When Mn3Pd5 in P2/m, #10 is calculated with PBEsol+DMFT, the calculated Eg is 0.00 eV.